r2SCAN meta-GGA gives Sr4PdGa3 in Pmm2, No. 25 an elastic constant (C11) of 73.2 GPa, an elastic constant (C12) of 19.9 GPa, an elastic constant (C13) of 19.7 GPa, an elastic constant (C22) of 51.1 GPa, an elastic constant (C23) of 28.6 GPa and an elastic constant (C33) of 43.9 GPa.
r2SCAN meta-GGA gives PuNiIr in Imma, No. 74 an interband ε2 (0.5 eV) of 99, an interband ε2 (0.75 eV) of 67, an interband ε2 (1 eV) of 52, an interband ε2 (1.25 eV) of 47, an interband ε2 (1.5 eV) of 40 and an interband ε2 (2 eV) of 25.
r2SCAN+U predicts that KSr2UO5 in Immm, No. 71 has an electron mass (along a) of 2.3 m_e, an electron mass (along c) of 2.7 m_e and an electron mass (along b) of 2.8 m_e.
r2SCAN meta-GGA gives LaTiPd6 in P4/mmm, No. 123 an elastic constant (C11) of 215 GPa, an elastic constant (C12) of 114 GPa, an elastic constant (C13) of 112 GPa, an elastic constant (C33) of 214 GPa, an elastic constant (C44) of 62.9 GPa and an elastic constant (C66) of 72.1 GPa.
r2SCAN with spin–orbit coupling predicts that Ac2HfN2Se2 in I4/mmm, No. 139 has a valence spin splitting of 0.00 meV, a valence spin splitting coefficient α of 0.00 eV Å, a conduction spin splitting of 0.00 meV and a conduction spin splitting coefficient α of 0.00 eV Å.
HSE06 hybrid DFT predicts that CaTiF6 in R-3 has a computed least direct gap of 7.20 eV and a computed band gap with spin-orbit coupling of 7.18 eV.
r2SCAN+rVV10 predicts that C13H11BrO5 in P-1, No. 2 has an electron effective mass of 2.90 electron masses.
r2SCAN+rVV10 gives Rb2Ag2PuSe4 in C2/m, No. 12 an energy above hull of 0.0 meV/atom, a cohesive energy of 3.67 eV/atom, a density of 6.30 g/cm³ and a formation energy with spin-orbit coupling of -1.171 eV/atom.
r2SCAN meta-GGA predicts that Y2Cu4Ga3Ge in P-4m2, No. 115 has an electrons per atom (filled shells, Ga 4p) of 2.6, a band centre from the Fermi level (filled shells, Ga 4p) of -2.82 eV, an electrons per atom (filled shells, Ge 4s) of 1.4, a band centre from the Fermi level (filled shells, Ge 4s) of -9.02 eV, an electrons per atom (filled shells, Ge 4p) of 3.1 and a band centre from the Fermi level (filled shells, Ge 4p) of -3.66 eV.
r2SCAN meta-GGA gives Zr4Ga2Al9Si in Pmmm, No. 47 a plasma frequency of 4.19 eV, a rms Fermi velocity of 6.54 ×10⁵ m/s, a resistivity times mean free path of 20.7 ×10⁻¹⁶ Ω m², a lowest plasma frequency of 2.77 eV, a highest plasma frequency of 4.77 eV and a resistivity times mean free path along best axis of 16.3 ×10⁻¹⁶ Ω m².
r2SCAN meta-GGA gives EuCoOS in P63mc, No. 186 a site moments (Eu) of 6.42 μB, a site moments (Co) of -2.12 μB, a site moments (O) of -0.19 μB and a site moments (S) of -0.14 μB.
r2SCAN+rVV10 gives KAu2PuBr8 in P-1, No. 2 a sizes of spin moments (with spin-orbit coupling, Pu) of 3.82 μB.
r2SCAN meta-GGA predicts that ZrZnPN in R-3m has an electrons per atom (filled shells, Zr 4d) of 2.2, a band centre from the valence band top (filled shells, Zr 4d) of -4.43 eV, an electrons per atom (filled shells, Zn 3d) of 10, a band centre from the valence band top (filled shells, Zn 3d) of -7.92 eV, an electrons per atom (filled shells, P 3p) of 4.5 and a band centre from the valence band top (filled shells, P 3p) of -3.51 eV.
r2SCAN meta-GGA predicts that Sr2Ca3Ga2 in C2/m, No. 12 has an elastic constant (C11) of 30.4 GPa, an elastic constant (C12) of 18.1 GPa, an elastic constant (C13) of 18.8 GPa, an elastic constant (C22) of 34.4 GPa, an elastic constant (C23) of 11.9 GPa and an elastic constant (C33) of 40.4 GPa.
r2SCAN+rVV10 predicts that Rb4Ta2S11 in Pca21, No. 29 has a mean Bader basin volume (Rb) of 27.7 Å³, a mean Bader basin volume (Ta) of 12.0 Å³ and a mean Bader basin volume (S) of 29.8 Å³.
r2SCAN meta-GGA predicts that Y6Rh5Au in Cmmm has an interband ε2 (3 eV) of 9.6 and an interband ε2 (5 eV) of 8.0.
r2SCAN meta-GGA predicts that Sc3RhPt3 in R-3, No. 148 has a states at the Fermi level per eV per atom of its element (Sc 3d) of 0.46, a states at the Fermi level per eV per atom of its element (Rh 4d) of 0.40 and a states at the Fermi level per eV per atom of its element (Pt 5d) of 0.16.
r2SCAN meta-GGA gives La2Ir3CuSn4 in P-4m2, No. 115 an interband ε2 (3 eV) of 8.9 and an interband ε2 (5 eV) of 8.8.
r2SCAN meta-GGA predicts that the 237Np Mössbauer parameters of BaMnNpO5 in C2/c, No. 15 has an isomer shift against NpAl2 (Np) of -58 mm/s.
r2SCAN meta-GGA predicts that Ca3Pd8Sb in R3m, No. 160 has a plasma frequency of 2.86 eV, a rms Fermi velocity of 3.20 ×10⁵ m/s, a resistivity times mean free path of 20.4 ×10⁻¹⁶ Ω m², a lowest plasma frequency of 2.43 eV, a highest plasma frequency of 3.05 eV and a resistivity times mean free path along best axis of 17.8 ×10⁻¹⁶ Ω m².
r2SCAN meta-GGA gives Y2Pd3AuGa4 in P-4m2, No. 115 a reflectance (450 nm) of 45 %, a reflectance (550 nm) of 57 %, a reflectance (633 nm) of 70 % and a reflectance (650 nm) of 71 %.
r2SCAN meta-GGA gives AgGa2Sn in C2/c, No. 15 an interband ε2 (3 eV) of 8.6 and an interband ε2 (5 eV) of 3.0.
r2SCAN+rVV10 predicts that PdZr2Te4 in C2/m, No. 12 has a reflectance (450 nm) of 35 %, a reflectance (550 nm) of 40 %, a reflectance (633 nm) of 41 % and a reflectance (650 nm) of 41 %.
r2SCAN meta-GGA predicts that Ni2PdCuN in P4/mmm, No. 123 has a bulk modulus of 209 GPa.
r2SCAN meta-GGA gives Au4Zn2In in Cmcm, No. 63 an interband ε2 (3 eV) of 5.7 and an interband ε2 (5 eV) of 3.9.
r2SCAN meta-GGA gives Ti6WRu5 in Immm a formation energy of -0.67 eV per atom.
r2SCAN meta-GGA gives Pt2Bi in C2/m an elastic constant (C11) of 166 GPa, an elastic constant (C12) of 114 GPa, an elastic constant (C13) of 71.7 GPa, an elastic constant (C22) of 148 GPa, an elastic constant (C23) of 55.4 GPa and an elastic constant (C33) of 62.7 GPa.
r2SCAN+rVV10 predicts that SiAsSe in Pnna has a hole mass (along a) of 1.4 m_e, a hole mass (along c) of 1.5 m_e and a hole mass (along b) of 2.2 m_e.
r2SCAN meta-GGA gives La7Co4InGe12 in P4/m, No. 83 an electrons per atom (filled shells, In 5s) of 1.1, a band centre from the Fermi level (filled shells, In 5s) of -5.46 eV, an electrons per atom (filled shells, In 5p) of 1.9, a band centre from the Fermi level (filled shells, In 5p) of -2.19 eV, an electrons per atom (filled shells, Ge 4s) of 1.4 and a band centre from the Fermi level (filled shells, Ge 4s) of -8.38 eV.
r2SCAN with spin–orbit coupling predicts that CaWON2 in P1 has a valence spin splitting of 17 meV, a valence spin splitting coefficient α of 0.15 eV Å and a conduction spin splitting of 34 meV.
r2SCAN meta-GGA gives LaCu2GaAl in P4/nmm, No. 129 a mean Bader charge (La) of 1.51 e, a mean Bader charge (Cu) of -1.14 e, a mean Bader charge (Ga) of -0.19 e and a mean Bader charge (Al) of 0.95 e.
r2SCAN+U gives chalcomenite (CuSeO3·2H2O) a field gradient Vzz (Cu) of -17.5 ×10²¹ V/m², a field gradient's asymmetry (Cu) of 0.04, a quadrupole coupling size (Cu) of 92.9 MHz, a highest NQR line (Cu) of 46.5 MHz, a field gradient Vzz (Se) of -35.2 ×10²¹ V/m² and a field gradient's asymmetry (Se) of 0.01.